Simulation summary

We ran HSE06 on Se on O's site in α-Al2O3 [R-3c] (net spin 0 μB at charge +6 and 1 μB at charge +5) (remark: it has rearranged away from the named sites; an unsure charge correction) and found that its configuration coordinate displacement ΔQ for the +6/+5 transition is 3.77 amu^½ Å and its maximum ionic displacement between the +6 and +5 charge states is 0.53 Å.
When a C interstitial defect (C<sub>i</sub>) in β-silicon nitride [P6<sub>3</sub>/m, hexagonal] (spin-polarized, total moment 1 μB at charge state +1 and 2 μB at charge state 0, not the lowest-energy structure but a metastable one at charge state +1) is calculated with r2SCAN, the configuration coordinate displacement ΔQ for the +1/0 transition is 8.71 amu^½ Å and the maximum ionic displacement between the +1 and 0 charge states is 2.05 Å.
When interstitial Cd in diamond cubic Si [Fd-3m] (net spin 0 μB at charge +2 and 1 μB at charge +1) is calculated with r2SCAN (remark: one charge is never the lowest (negative U)), the configuration coordinate displacement ΔQ for the +2/+1 transition is 0.28 amu^½ Å and the maximum ionic displacement between the +2 and +1 charge states is 0.01 Å.
We ran DD-r2SCAN on Pt incorporated on the Si sublattice (PtSi) in 4H-silicon carbide (Si_h site, net magnetic moment 3 μB when the charge is -1 and 2 μB when it is -2) and found that its configuration coordinate displacement ΔQ for the -1/-2 transition is 0.78 amu^½ Å and its maximum ionic displacement between the -1 and -2 charge states is 0.07 Å.
When F incorporated on the N sublattice next to a Ga vacancy defect (FN–VGa) in wurtzite gallium nitride [P6<sub>3</sub>mc, hexagonal] (spin state with total moment 1 μB for defect charge 0 and 0 μB for defect charge -1) is calculated with HISS, the configuration coordinate displacement ΔQ for the 0/-1 transition is 1.76 amu^½ Å and the maximum ionic displacement between the 0 and -1 charge states is 0.11 Å.
When Si on Zr's site in monoclinic ZrO2 [P21/c] (net spin 0 μB at charge 0 and 1 μB at charge -1, in a metastable form at charge 0) is calculated with r2SCAN, the configuration coordinate displacement ΔQ for the 0/-1 transition is 5.38 amu^½ Å and the maximum ionic displacement between the 0 and -1 charge states is 0.54 Å.
We ran r2SCAN on vanadium incorporated on the Ga sublattice in cubic gallium arsenide (spin state with total moment 2 μB for defect charge 0 and 3 μB for defect charge -1) (remark: one charge would lose its carrier to a band) and found that its configuration coordinate displacement ΔQ for the 0/-1 transition is 2.56 amu^½ Å and its maximum ionic displacement between the 0 and -1 charge states is 0.18 Å.
When Ag on Hf's site in monoclinic HfO2 [P21/c] (net spin 0 μB at charge +1 and 1 μB at charge 0) is calculated with r2SCAN (remark: one charge is never the lowest (negative U)), the configuration coordinate displacement ΔQ for the +1/0 transition is 4.15 amu^½ Å and the maximum ionic displacement between the +1 and 0 charge states is 0.63 Å.
We ran HSE06 on Al-site Zn near the a-Al<sub>2</sub>O<sub>3</sub>/a-InGaZn<sub>4</sub>O<sub>7</sub> interface (d = 5.2 Å from interface 1 into a-Al<sub>2</sub>O<sub>3</sub>, local coordination 4 × O) (remark: one site in one model; a metastable level; this method missed its lab check; includes rebonding) and found that its configuration coordinate displacement ΔQ for the +1/0 transition is 5.7 amu^½ Å.
When Sn incorporated on the Ga sublattice next to a H interstitial defect (Sn<sub>Ga</sub>–H<sub>i</sub>) in monoclinic InGaZnO<sub>4</sub> (IGZO) [P2/m, monoclinic] (ordered cations, spin moment of 1 μB in the +1 charge state and 0 μB in the 0 charge state, with the 0 state in a metastable geometry) is calculated with DD-r2SCAN (remark: one charge is never the lowest (negative U); the pair isn't bound at some charges), the configuration coordinate displacement ΔQ for the +1/0 transition is 5.65 amu^½ Å and the maximum ionic displacement between the +1 and 0 charge states is 0.97 Å.
We ran HSE06 on V_O near the a-SiO<sub>2</sub>/a-InGaZnO<sub>4</sub> interface, model 2 (d = 2.3 Å from interface 1 into a-InGaZnO<sub>4</sub>, first shell 1 Ga / 1 In / 1 Zn) (remark: one site in one model; one charge is only metastable; the glass itself may hold the carrier; the defect moves or rebonds away from this site; includes a wider rearrangement of the stack; not converged with the cell's size; an unsure charge correction; a lower structure may be missing; this method missed its lab check; includes rebonding) and found that its configuration coordinate displacement ΔQ for the +2/0 transition is 49.4 amu^½ Å.
When a Si vacancy defect (VSi) in hafnon (hafnium silicate) (spin-polarized, total moment 4 μB at charge state +2 and 3 μB at charge state +1, not the lowest-energy structure but a metastable one at charge state +1) is calculated with DD-r2SCAN (remark: the same atoms are lower as another defect), the configuration coordinate displacement ΔQ for the +2/+1 transition is 3.33 amu^½ Å and the maximum ionic displacement between the +2 and +1 charge states is 0.17 Å.